Computed values

zinc-blende cadmium telluride, -1% biaxial strain parallel to (001) / PBEsol / energy difference ΔE with respect to the unstrained lattice 0.988 meV atom⁻¹ / average of the two in-plane principal stresses (tension taken as positive) -0.412 GPa
rhombohedral indium(III) oxide, +3.6% biaxial strain parallel to (0001) / PW91 / energy difference ΔE with respect to the unstrained lattice 29.12 meV atom⁻¹ / average of the two in-plane principal stresses (tension taken as positive) 9.918 GPa
YHfC4 [Pmmm], -1% biaxial strain in the (001) plane / PET-OMat-S (machine-learned potential) / energy difference ΔE with respect to the unstrained lattice 3.747 meV atom⁻¹ / average of the two in-plane principal stresses (tension taken as positive) -5.954 GPa
ordered Zr0.25Ti0.75Si2 [C222], +1.5% biaxial strain parallel to (001) / PET-OMAD-S (machine-learned potential) / energy difference ΔE with respect to the unstrained lattice 6.594 meV atom⁻¹ / average of the two in-plane principal stresses (tension taken as positive) 4.716 GPa
beta-silicon nitride [P63/m], +1.6% strain along [0001], no Poisson relaxation / SevenNet-l3i5 (machine-learned potential) / energy difference ΔE with respect to the unstrained lattice 4.094 meV atom⁻¹ / σ_uniaxial (tensile > 0) 7.596 GPa
kesterite-type CZTSe, +2% biaxial strain parallel to (001) / PBE / energy difference ΔE with respect to the unstrained lattice 3.761 meV atom⁻¹ / average of the two in-plane principal stresses (tension taken as positive) 1.264 GPa
ordered PbS0.5Se0.5 [P4/mmm], +2.4% biaxial strain parallel to (110) / PBEsol+SOC / energy difference ΔE with respect to the unstrained lattice 13.57 meV atom⁻¹ / average of the two in-plane principal stresses (tension taken as positive) 3.184 GPa
2H-SnS2 [P-3m1], -0.5% biaxial strain in the (0001) plane / PBE+D3(BJ) / energy difference ΔE with respect to the unstrained lattice 0.574 meV atom⁻¹ / average of the two in-plane principal stresses (tension taken as positive) -0.739 GPa
HfWO4 [P4/mmm], -1.5% uniaxial strain along [001] / MACE-MPA-0 (machine-learned potential) / energy difference ΔE with respect to the unstrained lattice 3.759 meV atom⁻¹ / σ_uniaxial (tensile > 0) -7.451 GPa
antifluorite disodium oxide, under biaxial strain of +2.4% in the (110) plane, other dimensions fixed / PBE / energy difference ΔE with respect to the unstrained lattice 5.779 meV atom⁻¹ / average of the two in-plane principal stresses (tension taken as positive) 2.410 GPa
ordered PbHf0.8Zr0.2O3 [Cmm2], +2% biaxial strain parallel to (001) / MACE-MPA-0 (machine-learned potential) / energy difference ΔE with respect to the unstrained lattice 8.256 meV atom⁻¹ / average of the two in-plane principal stresses (tension taken as positive) 4.310 GPa
Cs2InBiBrCl5 [I4mm], [001] axis strained uniaxially by -0.75% / PET-OMat-S (machine-learned potential) / energy difference ΔE with respect to the unstrained lattice 0.162 meV atom⁻¹ / σ_uniaxial (tensile > 0) -0.184 GPa
Ta4WC5 [I4/m], +4.5% uniaxial strain along [001] / PBE (remark: doubtful) / energy difference ΔE with respect to the unstrained lattice 34.79 meV atom⁻¹
Fe-Co compound Fe7Co [Im-3m], +1% biaxial strain parallel to (001) / EAM (force field) / energy difference ΔE with respect to the unstrained lattice 1.381 meV atom⁻¹ / average of the two in-plane principal stresses (tension taken as positive) 1.908 GPa
PbSnO3 [Amm2], -1% uniaxial strain along [001] / MACE-MPA-0 (machine-learned potential) / energy difference ΔE with respect to the unstrained lattice 0.666 meV atom⁻¹ / σ_uniaxial (tensile > 0) -1.494 GPa
ordered ZrGe0.5Si0.5O4 [I-4], -2% biaxial strain parallel to (001) / rigid-ion Morse (force field) / energy difference ΔE with respect to the unstrained lattice 16.45 meV atom⁻¹ / average of the two in-plane principal stresses (tension taken as positive) -13.25 GPa
Bi3SbTe6, two-dimensional crystal, uniaxial Δa/a0 = +1%, with a the shortest lattice vector / PET-MAD-S 1.6+D3(BJ) (machine-learned potential) / energy difference ΔE with respect to the unstrained lattice 0.449 meV atom⁻¹ / σ2D (uniaxial, tensile positive) 0.430 N/m
hafnium zirconium chromium nitride (HfZrCrN3) [P3m1], +1.5% strain along [1-100], no Poisson relaxation / PET-OMat-S (machine-learned potential) / energy difference ΔE with respect to the unstrained lattice 3.234 meV atom⁻¹ / σ_uniaxial (tensile > 0) 6.190 GPa
ordered Sn0.5Ge0.25Si0.25O2 [C2], -0.75% biaxial strain parallel to (100) / PBEsol / energy difference ΔE with respect to the unstrained lattice 0.304 meV atom⁻¹ / average of the two in-plane principal stresses (tension taken as positive) -0.229 GPa
germanium(IV) bromide [P21/c], +4.5% biaxial strain parallel to (001) / CHGNet 0.3.0+D3(BJ) (machine-learned potential) / energy difference ΔE with respect to the unstrained lattice 3.679 meV atom⁻¹ / average of the two in-plane principal stresses (tension taken as positive) 0.329 GPa
CrTiNbN3 [P3m1], +2% biaxial strain in the (11-20) plane, other dimensions held / PET-OMat-S (machine-learned potential) / energy difference ΔE with respect to the unstrained lattice 12.69 meV atom⁻¹ / average of the two in-plane principal stresses (tension taken as positive) 10.14 GPa
zinc-blende gallium(III) arsenide [F-43m], under biaxial strain of +3% in the (001) plane, other dimensions fixed / PBE+D3(BJ) / energy difference ΔE with respect to the unstrained lattice 18.35 meV atom⁻¹ / average of the two in-plane principal stresses (tension taken as positive) 3.925 GPa
4H-silicon carbide, under biaxial strain of +2.25% in the (0001) plane, other dimensions fixed / non-SCC DFTB (tight binding) / energy difference ΔE with respect to the unstrained lattice 15.48 meV atom⁻¹ / average of the two in-plane principal stresses (tension taken as positive) 9.322 GPa
sodium magnesium selenide (Na2MgSe2) [Ibam], [001] axis strained uniaxially by -2.4% / PET-OMat-S (machine-learned potential) / energy difference ΔE with respect to the unstrained lattice 1.311 meV atom⁻¹ / σ_uniaxial (tensile > 0) -0.674 GPa